compound & space group & system & theory & remark & result \\
\hline
wurtzite-type AlN with lithium substituted on 12.5% and hafnium on 25% of the cation sites & - & 0 GPa, one Al$_{30}$Hf$_{12}$Li$_{6}$N$_{48}$ quasirandom supercell, lowest of the unconstrained ferroelectric switching paths found, 48 formula units & DFT-r2SCAN & not checked against measurements & switching barrier E$_{b}$ 41.2 meV per formula unit \\
amorphous InGaZnO4 with 6.9 OH per nm² & - & band of the Zr-O stretch of OH bonded to In and Zr (one mode per cell) at the reacting site before the step O-ZrCl3* + H2O → O-ZrCl2(OH)* + HCl (earlier: ZrCl4 binds at O-H and loses Cl as HCl), 1.2 nm² cell & rev-vdW-DF2 & not checked against measurements; one small patch, and a learned potential made the glass; other bonds also changed, which the equation doesn't show; less sure, as it couples to atoms that were held & out-of-plane IR intensity per cell 4.5 km/mol \\
the reaction 3/2 ScCp2Cl(g) → Sc(s) + 1/2 ScCl3(g) + 15/2 C2H2(g) & - & - & rev-vdW-DF2 & this method missed its lab check, putting depositions too far uphill & reaction energy (electronic) 20.14 eV; thermodynamic driving force as ΔG of reaction at 200 °C, each gas at 1 bar 14.11 eV; thermodynamic driving force as ΔG of reaction at 300 °C, each gas at 1 bar 12.99 eV; thermodynamic driving force as ΔG of reaction at 400 °C, each gas at 1 bar 11.88 eV \\
In$_{3}$AlAs$_{4}$ & P-43m, cubic & substitutional strontium impurity at the aluminum site (Sr$_{Al}$), ordered alloy, under the most favorable growth conditions for the defect, Δμ_Sr = -2.61 eV and Δμ_Al = -1.1 eV relative to the elemental phases & r²SCAN+rVV10 with HSE06 band edges & not converged with the cell's size; not checked against measurements & charge-state -1 formation energy (E$_{F}$ at the VB maximum) 2.68 eV; formation energy with the Fermi level at midgap 2.17 eV \\
non-crystalline In-Zn oxide of metal composition In:Zn = 1:1 & - & O atom (bonded to 1 In and 3 Zn; 3.33 Å from the defect) at an O vacancy (charge 0; the missing O was bonded to 1 In and 2 Zn; nearest metals Zn at 1.4 Å, Zn at 1.7 Å, In at 1.9 Å, Zn at 3.4 Å and Zn at 3.5 Å) & HSE06 on r²SCAN geometries & such values missed their lab check; a learned potential made the glass; the sign means little, as η is near 1 & ¹⁷O quadrupolar coupling constant C_Q 2.82 MHz \\
rock salt AlN with C on 2.08% of the anion sites and O on 2.08% of the anion sites & - & no applied stress or strain, modeled with an Al$_{48}$CN$_{46}$O cell & r²SCAN+rVV10 & this method missed its lab check & energy relative to the wurtzite-type (B4) structure 296.6 meV per formula unit \\
F-43m InSb containing 9.0×10²⁰ cm⁻³ of Bi_Sb defects (6.25% of Sb sites) & - & regular array of uncharged dopant atoms, r2SCAN+rVV10-optimized cell of the undoped host, spin-orbit effects omitted & HSE06 on r²SCAN geometries & not checked against measurements & v$_{doped}$/v$_{undoped}$ (conduction band velocity, supercell folding corrected, at the filling level for one electron per dopant) 1.02; conduction-band unfolding weight at the nominal Fermi energy for one electron per impurity 98 %; Bi-derived fraction of the conduction band (CB) at the nominal Fermi level for one electron per impurity 3.1 %; conduction-band character from the original atom on the dopant site before substitution, at the one-electron-per-dopant Fermi level 3.0 % \\
one S atom on free-standing graphene with a four-atom hole (one C and its three neighbours) & - & - & RPBE-D3(0) on r²SCAN+rVV10 geometries & r2SCAN+rVV10 missed the one such barrier measured; bonds of the sheet break open; only between two bound sites, not for getting free; leaving the opening costs more; partly strain, at r2SCAN+rVV10's lattice constant & activation barrier for migration from the landing site through the 2D layer 0.17 eV \\